{"formula": "NASICON-type TlTi₂(PO₄)₃", "xc": "r²SCAN", "EST (electron) [eV]": 0.66, "depth of the electron polaron state below the conduction band minimum [eV]": 1.53}
{"formula": "B12 O25 Zn8", "sg": "#215", "xc": "r²SCAN", "EST (electron) [eV]": 0.93, "depth of the electron polaron state below the conduction band minimum [eV]": 1.96, "depth of the self-trapped electron level on Zn [eV]": 1.96}
{"formula": "I1 Na2 Nb1 O7", "sg": "#74", "xc": "r²SCAN", "EST (electron) [eV]": 0.84, "depth of the electron polaron state below the conduction band minimum [eV]": 2.49}
{"formula": "B4 Bi1 Lu3 O12", "sg": "#146", "xc": "r²SCAN", "EST (electron) [eV]": 1.46, "depth of the electron polaron state below the conduction band minimum [eV]": 3.30, "electron self-trapping energy at a metal or metalloid site [eV]": 1.46}